PBE0-D3(BJ)//ωB97X-D3(BJ) gives gaseous CoH(iPr-amd) (name: (N,N'-diisopropylacetamidinato)hydridocobalt) (remark: not checked against measurements; a ground state's spin is unsure) an ionization energy (adiabatic) of 7.13 eV.

HSE06 on r2SCAN geometries predicts that a Ga atom (bonded to 4 O; 3.26 Å from the defect) at an O vacancy holding one H (charge +1; as H on metal; the missing O was bonded to 2 In, 1 Ga and 1 Zn; nearest metals Ga at 1.8 Å, Zn at 2.1 Å, In at 2.2 Å, In at 2.5 Å and In at 3.4 Å) in non-crystalline In–Ga–Zn oxide with [In]:[Ga]:[Zn] = 3:2:1 (remark: such values missed their lab check; a learned potential made the glass) has a ⁷¹Ga C_Q of 9.5 MHz.

rev-vdW-DF2 gives the Se_S/V_S complex (vacancy on the opposite side of the layer) in free-standing monolayer 2H-MoS2 (remark: a lower bound, as the guest's own compounds aren't counted; not checked against measurements) an E_form (neutral, Mo-rich, solid Se reservoir) of 0.64 eV and an E_form (neutral, S-rich, solid Se reservoir) of 3.32 eV.

PBEsol on HSE06 geometries predicts that Hf on Al's site in wurtzite AlN (P63mc) (charge -1, spin 1, about Cs symmetry) (remark: the ground state is unsure) has a net unpaired spin on all aluminum atoms combined of 0.73 electrons, a net unpaired spin on all hafnium atoms combined of 0.61 electrons and a net unpaired spin on all nitrogen atoms combined of 0.66 electrons.

PBEsol on HSE06 geometries gives the F–Be complex (F_i–Be_Si) in 4H-SiC (4H polytype, charge 0, spin 1/2, on the hexagonal site of Si, about Cs symmetry, nucleus: Si with 4 C at 1.85 to 1.91 Å, 1.85 Å from the atom with the most spin, mean of 2 alike) a Voronoi atomic spin population ρ of 0.007 electrons.

r2SCAN + Kubo-Greenwood on PBEsol geometries predicts that randomly placed Nb atoms on Mo sites in Mo (Im-3m) (6.0 per 100 lattice sites, atoms at rest, averaged over directions) has a residual resistivity ρ0 of 2.0 μΩ-cm and a specific residual resistivity of the defects ρ0/c of 0.33 μΩ cm per % of sites.

detailed balance with unit sticking on rev-vdW-DF2 predicts that Ir(MeCp)(cod) adsorbed on Ir(100) (cod: 1,5-cyclooctadiene) (remark: this method missed its lab check on binding energies) has a log10 of the thermal desorption rate constant k_des in s⁻¹ at 200 °C of 0.1, a log10 of the thermal desorption rate constant k_des in s⁻¹ at 300 °C of 3.2 and a log10 of the thermal desorption rate constant k_des in s⁻¹ at 400 °C of 5.3.

r2SCAN gives Zn0.67Mg0.33O in the NaCl (B1) structure with 8.33% lanthanum on the metal sites and compensating metal vacancies on 4.17% of them (zero stress, one Zn26Mg16La4O48 special quasirandom structure (SQS)) (remark: the same calculation in r2SCAN+rVV10 missed its lab check; a harder search found a lower structure) a total energy difference with respect to the wurtzite phase of 72.8 meV per formula unit.

r2SCAN+rVV10 gives the band of the symmetric N-C stretch of CH3 bonded to N (4 modes per cell) at the reacting site after the step Hf(NMe2)4 → Hf(NMe2)3* + NMe2* on pristine GaN(10-10) (lateral cell size 1.0 nm²) (remark: the product may have lower forms) an average length of the stretching bonds of 1.467 Å and a longitudinal interatomic force constant (Cartesian IFC) of the bond of 18.3 eV/Å².

r2SCAN gives an O atom (bonded to 3 In and 1 Zn; 2.90 Å from the defect) at interstitial H (charge +1; as a hydroxyl; nearest metals In at 2.5 Å, In at 2.6 Å, In at 2.6 Å, In at 2.7 Å and In at 3.2 Å) in non-crystalline In–Ga–Zn oxide with [In]:[Ga]:[Zn] = 10:1:1 (remark: such values missed their lab check; a learned potential made the glass) a ¹⁷O quadrupole coupling C_Q (eQV_zz/h) of 2.50 MHz and a quadrupolar asymmetry of 0.27.

r2SCAN gives In on P's site near the interface of Al2O3 on In-terminated InP(001) (7.8 Å into the InP from interface 2, the lower cation-terminated (001) face of InP against Al2O3, at a site bonded to 4 In) (remark: one site in one model; the same calculation in HSE06 missed its lab check) a Hubbard U of the defect level, U_eff, with q = +1 as the middle charge state of 0.19 eV, a Hubbard U of the defect level, U_eff, with q = 0 as the middle charge state of 0.34 eV and a Hubbard U of the defect level, U_eff, with q = -1 as the middle charge state of 0.43 eV.

r2SCAN ΔSCF on r2SCAN+rVV10 geometries predicts that a C atom (in C5H5; bonded to H and 2 C, and to Ti of the surface; one of 5 alike) of reacted HfCp(NMe2)3 (split into C6H18HfN3 (on Si and Ti) and C5H5 (on Ti)) on bare C54-TiSi2(001) (coverage 0.64 per nm²) (remark: not checked against measurements; the thin slab distorts; the surface is metastable, as it has a lower form; other products may be lower) has a core-level C 1s binding-energy shift (relative to C bonded to H, 2 C and Hf in gaseous HfCp(NMe2)3, after adding the adsorbate-free surface's work function) of -1.69 eV, an initial-state part of the C 1s shift (relative to C bonded to H, 2 C and Hf in gaseous HfCp(NMe2)3, after adding the adsorbate-free surface's work function) of 0.61 eV and a final-state (screening) part of the C 1s shift (relative to C bonded to H, 2 C and Hf in gaseous HfCp(NMe2)3, after adding the adsorbate-free surface's work function) of -2.30 eV.

r2SCAN+rVV10 gives an adsorbed niobium cluster of 5 atoms on clean monoclinic HfO2(-111) (lowest-lying isomer found, unreacted with the support) (remark: this method missed its lab check; rests on an intact structure that is metastable against reacting with the surface) an island binding energy per atom with respect to well-separated adatoms (> 0 if bound) of 2.06 eV and an E_(N−1) + E1 − EN (adsorbed clusters and isolated adatom) of 2.41 eV.

r2SCAN predicts that an O atom (bonded to 1 Ga and 2 Zn; to 1 Ga and 3 Zn without the defect; 2.66 Å from the defect) at an O vacancy (charge +2; the missing O was bonded to 4 Zn; nearest metals Zn at 2.4 Å, Zn at 2.5 Å, Zn at 2.7 Å, Zn at 2.8 Å and Zn at 3.2 Å) in amorphous Ga-Zn mixed oxide with a molar Ga-to-Zn ratio of 1:2 (remark: not checked against measurements; a learned potential made the glass; without the cell's charged background, about 0.2 eV higher per unit of positive charge; with the core hole its sign may differ) has an initial-state O 1s core-level binding energy shift relative to the O average in the defect-free film of 0.06 eV and a change in the atom's initial-state O 1s binding energy on introducing the defect of 0.02 eV.

ωB97X-D3(BJ) predicts that the TS of the protolysis Ta(OH)2Cl3(g) + H2O(g) → Ta(OH)3Cl2(g) + HCl(g) (on the singlet potential energy surface) has a bond-breaking Ta···Cl distance of 2.83 Å, a Mayer bond order (MBO) of the Ta–Cl bond being broken of 0.35, a bond-breaking H···O distance of 1.48 Å, a Mayer bond order (MBO) of the H–O bond being broken of 0.21, a r(Ta–O) for the bond being formed of 2.04 Å and a MBO(Ta···O) for the bond being formed of 0.82.

r2SCAN-D4/SMD//B3LYP-D4 predicts that OH⁻-mediated Si–N bond breaking in the Si(OH)3-NH2 cluster model of silicon nitride in water (2 added explicit waters, c(etchant) = 1 mol/L, along the associative path) (remark: this method missed its lab check) has a free energy of adduct intermediate IM3 with respect to the isolated reactants at 25 °C of -12.8 kJ/mol, a G(TS4) − G(separated reactants) for Si-N cleavage at 25 °C of -8.9 kJ/mol and a Gibbs free energy change from the separated reactants to the product complex at 25 °C of -68.3 kJ/mol.